Calculated properties

According to PBEsol ΔSCF on r2SCAN+rVV10 geometries, a surface Si atom (bonded to H and 2 Si, and to C of the adsorbate; 1.4 Å below the adsorbate-free surface's top heavy atom) beside reacted 3-hexyne (inserted into a surface Si-Si bond) on (2×1)-reconstructed Si(100) surface with one Si–OH and one Si–H per dimer, all Si–OH on the same side of the row (coverage 0.85 per nm²) (remark: other products may be lower) has a Si 2p3/2 core ionization energy (relative to the vacuum level of the surface with no adsorbate, calibrated using one experimental peak) of 103.99 eV and a binding energy offset of the silicon 2p3/2 photoemission peak from the substrate's own peak of 0.28 eV.

According to r2SCAN ΔSCF on r2SCAN+rVV10 geometries, a Si atom (bonded to F and 3 C) of intact adsorbed SiMe3F on Ru(0001), with a quarter layer of O in hcp hollows (2×2) (coverage 0.99 per nm²) (remark: its lab check passed, but had no case like this; the hole is probably overscreened in this small cell) has a Si 2p3/2 core-level binding energy relative to EF (calibrated against one experimental peak) of 101.63 eV.

At the r2SCAN ΔSCF on r2SCAN+rVV10 geometries level, a Si atom (bonded to 2 H and 2 I) of intact adsorbed SiH2I2 on clean RuAl(110) slab (coverage 1.00 per nm²) (remark: its lab check passed, but had no case like this; at best metastable, as a reacted form is lower) shows a Si 2p3/2 core-level binding energy relative to EF (calibrated against one experimental peak) of 101.15 eV.

According to HSE06 ΔSCF on r2SCAN+rVV10 geometries, a surface Si atom (bonded to 4 O, and to O of the adsorbate; 1.5 Å below the adsorbate-free surface's top heavy atom) beside intact adsorbed butanal on dried a-SiO₂ with strained, exposed Si atoms and 1.4 free OH groups per nm² (coverage 0.69 per nm²) (remark: its lab check passed, but had no case like this; one small patch, and a learned potential made the glass; the surface is metastable, as it has a lower form; at best metastable, as a reacted form is lower) has a Si 2p3/2 core ionization energy (relative to the vacuum level of the surface with no adsorbate, calibrated using one experimental peak) of 109.62 eV and a binding energy offset of the silicon 2p3/2 photoemission peak from the substrate's own peak of 0.77 eV.

According to PBEsol ΔSCF on r2SCAN+rVV10 geometries, a Si atom (bonded to 2 N and 2 C) of intact adsorbed SiMe2(NMe2)2 on monoclinic HfO₂(-111) fluorinated to 18.3 F atoms/nm² (coverage 0.76 per nm²) (remark: its lab check passed, but had no case like this; the surface is metastable, as it has a lower form; a bond of the surface opens) has a Si 2p3/2 core ionization energy (relative to the vacuum level of the surface with no adsorbate, calibrated using one experimental peak) of 108.80 eV.

At the PBEsol ΔSCF on r2SCAN+rVV10 geometries level, a surface Si atom (bonded to 4 Ni and Si, and to Al of the adsorbate; 0.1 Å above the adsorbate-free surface's top heavy atom; one of 2 alike) beside reacted AlHMe2 (split into CH4Al (on Ni and Si) and CH3 (on Si)) on clean (010) face of orthorhombic NiSi (Pnma, shortest axis b) (coverage 0.89 per nm²) (remark: its lab check passed, but had no case like this; the thin slab distorts; the surface is metastable, as it has a lower form; other products may be lower) shows a Si 2p3/2 core-level binding energy relative to EF (calibrated against one experimental peak) of 99.02 eV and a binding energy offset of the silicon 2p3/2 photoemission peak from the substrate's own peak of -0.74 eV.

According to PBEsol ΔSCF on r2SCAN+rVV10 geometries, a Si atom (in C4H12NSi; bonded to 2 H and N, and to O of the surface) of reacted SiH3(NEt2) (split into C4H12NSi (on Al and O) and H (on Al)) on bare alpha-Al₂O₃ (0001) (coverage 0.73 per nm²) (remark: its lab check passed, but had no case like this; other products may be lower) has a Si 2p3/2 core ionization energy (relative to the vacuum level of the surface with no adsorbate, calibrated using one experimental peak) of 106.86 eV.

At the r2SCAN ΔSCF on r2SCAN+rVV10 geometries level, a surface Si atom (bonded to 3 N, and to O of the adsorbate; 2.4 Å below the adsorbate-free surface's top heavy atom) beside reacted CO2 (turned into CH2NO2 (with NH2 from the slab, on Si)) on amorphous Si3N4 with 4.3 NH2 and 4.3 NH per nm² (coverage 0.86 per nm²) (remark: its lab check passed, but had no case like this; one small patch, and a learned potential made the glass; the surface is metastable, as it has a lower form; other products may be lower) shows a Si 2p3/2 core ionization energy (relative to the vacuum level of the surface with no adsorbate, calibrated using one experimental peak) of 105.59 eV, a binding energy offset of the silicon 2p3/2 photoemission peak from the substrate's own peak of 0.35 eV, an initial-state Si 2p3/2 chemical shift referenced to the substrate signal of 0.12 eV and a final-state (screening) contribution to the Si 2p3/2 binding energy shift from the substrate line of 0.23 eV.

At the PBEsol ΔSCF on r2SCAN+rVV10 geometries level, a surface Si atom (bonded to 3 Co, and to N of the adsorbate; 0.2 Å above the adsorbate-free surface's top heavy atom) beside intact adsorbed trisilylamine on bare CoSi2(111), ending in a Si-Co-Si trilayer (coverage 0.91 per nm²) (remark: its lab check passed, but had no case like this; at best metastable, as a reacted form is lower) shows a Si 2p3/2 core-level binding energy relative to EF (calibrated against one experimental peak) of 99.62 eV and a binding energy offset of the silicon 2p3/2 photoemission peak from the substrate's own peak of 0.04 eV.

According to RPBE ΔSCF on r2SCAN+rVV10 geometries, a Si atom (in H7NSi3; bonded to 2 H and N, and to 2 Ni and Al of the surface) of reacted trisilylamine (split into H7NSi3 (on Al and Ni) and 2 × H (on Ni)) on clean NiAl(110) slab (coverage 1.08 per nm²) (remark: its lab check passed, but had no case like this; other products may be lower) has a Si 2p3/2 core-level binding energy relative to EF (calibrated against one experimental peak) of 100.31 eV.

At the RPBE ΔSCF on r2SCAN+rVV10 geometries level, a Si atom (in ClH2Si; bonded to 2 H and Cl, and to Ti of the surface) of reacted SiH2Cl2 (split into ClH2Si (on Ti) and Cl (on Ti)) on clean TiN(100) slab (coverage 0.86 per nm²) (remark: its lab check passed, but had no case like this; other products may be lower) shows a Si 2p3/2 core-level binding energy relative to EF (calibrated against one experimental peak) of 100.17 eV.

At the PBEsol ΔSCF on r2SCAN+rVV10 geometries level, a surface Si atom (bonded to Si and 2 Ge, and to O of the adsorbate; 0.1 Å below the adsorbate-free surface's top heavy atom) beside reacted hexafluoroacetylacetone (enol) (turned into C5H3F6O2 (with H from the slab, on Si)) on (2×1)-reconstructed Si₀.₅Ge₀.₅(100) with each dimer atom capped by a single H (coverage 0.82 per nm²) (remark: its lab check passed, but had no case like this; one random arrangement of the alloy; other products may be lower) shows a Si 2p3/2 core ionization energy (relative to the vacuum level of the surface with no adsorbate, calibrated using one experimental peak) of 104.96 eV and a binding energy offset of the silicon 2p3/2 photoemission peak from the substrate's own peak of 0.88 eV.

At the HSE06 ΔSCF on r2SCAN+rVV10 geometries level, a surface Si atom (bonded to 3 C; 0.3 Å below the surface's top heavy atom; one of 8 alike) of bare 4H-SiC(11-20) shows a Si 2p3/2 BE (vs. E_vac, one-point calibration to experiment) of 105.43 eV and a binding energy offset of the silicon 2p3/2 photoemission peak from the substrate's own peak of -0.14 eV.

According to HSE06 ΔSCF on r2SCAN+rVV10 geometries, a Si atom (bonded to 2 O and 2 C) of gaseous dimethoxydimethylsilane (SiMe2(OMe)2) (isolated molecule) has a Si 2p3/2 BE (vs. E_vac, one-point calibration to experiment) of 106.85 eV and a Si 2p3/2 binding energy shift relative to Si bonded to 4 H in gas-phase SiH₄ of -0.25 eV.

According to r2SCAN ΔSCF on r2SCAN+rVV10 geometries, a Si atom (in C3H9Si; bonded to 3 C, and to O of the surface) of the adsorbed product of the step SiMe3(NMe2) → SiMe3* + NMe2* on bare MgO(100) (coverage 0.71 per nm²) (remark: its lab check passed, but had no case like this; the product may have lower forms) has a Si 2p3/2 core ionization energy (relative to the vacuum level of the surface with no adsorbate, calibrated using one experimental peak) of 105.33 eV.

According to PBEsol ΔSCF on r2SCAN+rVV10 geometries, a Si atom (bonded to 4 Cl) of intact adsorbed SiCl4 on bare C54-TiSi2(001) (coverage 0.64 per nm²) (remark: its lab check passed, but had no case like this; the thin slab distorts; the surface is metastable, as it has a lower form; at best metastable, as a reacted form is lower) has a Si 2p3/2 core-level binding energy relative to EF (calibrated against one experimental peak) of 103.19 eV and a binding energy offset of the silicon 2p3/2 photoemission peak from the substrate's own peak of 4.03 eV.

At the PBEsol ΔSCF on r2SCAN+rVV10 geometries level, a Si atom (in Cl3Si; bonded to 3 Cl, and to O of the surface) of reacted SiCl4 (split into Cl3Si (on O) and Cl (on Mo)) on Mo(110) slab with a p(2×1) array of O adatoms in threefold-coordinated hollows (½ monolayer) (coverage 0.89 per nm²) (remark: its lab check passed, but had no case like this; other products may be lower) shows a Si 2p3/2 core-level binding energy relative to EF (calibrated against one experimental peak) of 103.15 eV.